Simulation summary

## As₂B₂GaSb (Imm2)
PET-OMAD-S (machine-learned potential) results
Debye temperature derived from elastic moduli: 395.8 K

## AlInPSb (P222₁)
PET-MAD-S 1.6 (machine-learned potential) results
Debye temperature derived from elastic moduli: 277.7 K

## O₆Pb₃Sn (R3̄)
LDA results
Debye temperature derived from elastic moduli: 327.9 K

## YScAlN3 (P3m1)
LAK results
Debye temperature derived from elastic moduli: 728.9 K